According to HSE06, a neutral Zn-on-Hf antisite (Zn_{Hf}) (next to 3 Hf, 1 Sc and 12 Zn) in Hf3ScZn8 in P3m1 (36-atom supercell, elemental reference states) (remark: doubtful: it includes the strain energy of another functional's geometry) has an E_form of 0.07 eV. At the PBEsol level, a neutral Y-on-Sc antisite (Y_{Sc}) (site 1 of 3) in Cu4Sc3Y in P4/mmm (32-atom supercell, elemental reference states) shows an E_form of 0.29 eV. According to MACE-MPA-0 (machine-learned potential), a neutral O vacancy (V_{O}) (site 2 of 4) in MgO7Zn6 in Imm2 (28-atom supercell, elemental reference states) has an E_form of 4.75 eV. According to r2SCAN, a neutral Rh-on-As antisite in BaFeRhAs2 in I-4m2 (25-atom cell, from the pure elements) (remark: doubtful: the cells may be in different spin or electronic states, so their differences needn't come from the stated change) has an E_form of 0.85 eV. At the optPBE-vdW level, the neutral He interstitial (He_{i}) in SSe2Y2 in Cmcm (30-atom supercell, elemental reference states) (remark: doubtful: it includes the strain energy of another functional's geometry) shows an E_form of 1.01 eV. At the LDA level, a neutral Se-on-Ag antisite (Se_{Ag}) in AgSe3SrY in C2/m (36-atom supercell, elemental reference states) (remark: doubtful: it includes the strain energy of another functional's geometry) shows an E_form of 0.83 eV. At the PET-MAD-S 1.6 (machine-learned potential) level, a neutral Se vacancy (V_{Se}) (site 3 of 3) in a sheet of Ga2In2Se3Te (32-atom supercell, elemental reference states) shows an E_form of 2.32 eV. According to r2SCAN, a neutral Y vacancy in Y2Fe2CSi2 in C2/m (28-atom cell, from the pure elements) has an E_form of 4.52 eV. According to mBEEF, a neutral Sb-on-In antisite (Sb_{In}) in BiIn2Sb in P-4m2 (32-atom supercell, elemental reference states) (remark: doubtful: it includes the strain energy of another functional's geometry) has an E_form of 1.28 eV. According to r2SCAN, a neutral Ag-on-Zn antisite in Ag2ZnCl4 in I-4 (35-atom cell, from the pure elements) has an E_form of 3.02 eV. At the HSE06 level, a neutral Pt vacancy (V_{Pt}) (11-fold site) in AgPt5Si in P4/mmm (28-atom supercell, elemental reference states) (remark: doubtful: it includes the strain energy of another functional's geometry) shows an E_form of 1.58 eV. At the r2SCAN level, a neutral P vacancy (V_{P}) in BaP3Zn3 in Pm-3n (28-atom supercell, elemental reference states) shows an E_form of 1.66 eV. According to PET-MAD-S 1.6 (machine-learned potential), a neutral Zn-on-Y antisite (Zn_{Y}) in AuY2Zn7 in P-4m2 (30-atom supercell, elemental reference states) (remark: doubtful: it relaxed to a cell whose proportions differ from the given one's by over 8%) has an E_form of 3.27 eV. According to r2SCAN, a neutral Ni vacancy (V_{Ni}) (8-fold site) in AuLaNi4 in P-6m2 (36-atom supercell, elemental reference states) (remark: doubtful) has an E_form of 1.23 eV. According to PBEsol, a neutral Zr vacancy (V_{Zr}) (17-fold site) in OPb3Zr5 in P63/mcm (36-atom supercell, elemental reference states) has an E_form of 1.48 eV. At the r2SCAN level, a neutral Cd vacancy (V_{Cd}) (site 4 of 5) in Cd5S4Se in Cm (30-atom supercell, elemental reference states) shows an E_form of 4.35 eV. At the HSE06 level, a neutral Pd vacancy (site 1 of 3) in Pd5Te in Cmmm (36-atom cell, Pd-rich) (remark: doubtful: it includes the strain energy of another functional's geometry) shows an E_form of 0.24 eV. According to PBEsol, a neutral Sr vacancy (V_{Sr}) in Cu2S5Sr2U in C2/m (30-atom supercell, elemental reference states) has an E_form of 3.85 eV. At the MACE-MPA-0 (machine-learned potential) level, a neutral Ga-on-Sc antisite (Ga_{Sc}) in GaScY in P4/nmm (24-atom supercell, elemental reference states) shows an E_form of -0.49 eV. At the r2SCAN level, a neutral Zn-on-Be antisite (Zn_{Be}) (site 3 of 5) in Be5S8Te2Zn5 in Cm (40-atom supercell, elemental reference states) shows an E_form of 0.29 eV. At the HSE06 level, a neutral Si vacancy (V_{Si}) (site 3 of 10) in C2GeSi13 in Cm (32-atom supercell, elemental reference states) (remark: doubtful: it includes the strain energy of another functional's geometry) shows an E_form of 1.94 eV. At the MACE-MPA-0 (machine-learned potential) level, a neutral Al-on-Sr antisite (Al_{Sr}) (16-fold site) in Al2Pd7Sr3 in C2/m (36-atom supercell, elemental reference states) shows an E_form of 1.24 eV. According to r²SCAN+SOC, a neutral Cd vacancy (V_{Cd}) (site 1 of 2) in Cd2PbSe3 in C2/c (36-atom supercell, elemental reference states) (remark: doubtful: it includes the strain energy of another functional's geometry) has an E_form of 2.00 eV. According to WC, a neutral As vacancy (V_{As}) in As2CaNi2Y in P-3m1 (24-atom supercell, elemental reference states) (remark: doubtful: it includes the strain energy of another functional's geometry) has an E_form of 4.27 eV.